scheelite-type BaWO4 (space group I41/a) | r2SCAN meta-GGA | cell volume per atom 16.9 Å^3/atom
Sr2PtZn3Ga4 (space group P-4m2), neutral Ga vacancy (site 1 of 3), 30-atom cell | r2SCAN meta-GGA | electronic density of states near the Fermi level (within about 0.4 eV) 0.414 states/eV per atom